formula, symmetry, functional, mean atomic volume [Å^3/atom]
AlK₃Sb₂O₆, "P3̄m1, No. 164", DFT (r2SCAN), 16.1
AlIn₂NaF₆, "Fm3̄m, No. 225", r2SCAN+rVV10, 14.0